Compound & Space group & Case & Method & Remark & Formation energy [eV per atom] & experiment \\
\hline
L12 Fe3Pd & Pm-3m & spins ferromagnetic & DFT (r2SCAN) & doubtful: it includes the strain energy of another functional's geometry & 0.01 & - \\
Na$_2$CaZrO$_4$ & #2 & - & DFT (r2SCAN) & doubtful: it includes the strain energy of another functional's geometry & -2.94 & - \\
TaSiCSn & #156 & - & PET-MAD-S 1.6 (machine-learned potential) & - & 0.54 & - \\
LiNbO$_3$ & #127 & - & DFT-PBE & doubtful: it includes the strain energy of another functional's geometry & -2.44 & LiNbO3 (hexagonal, R3c): formation enthalpy -1365.2 kJ/mol, or -2.8299 eV/atom (298 K) \\
Lu$_2$Si$_3$O$_9$ & #193 & - & revTPSS & doubtful: it includes the strain energy of another functional's geometry & -3.10 & - \\
GaAlN$_2$ & #8 & - & r²SCAN+D3(BJ) & - & -1.23 & - \\
Cd2ZnCl6 & P-3m1 & - & PBE+D4 & doubtful: it includes the strain energy of another functional's geometry & -1.18 & - \\
ZnLaScO$_4$ & #107 & - & DFT (r2SCAN) & - & -2.85 & - \\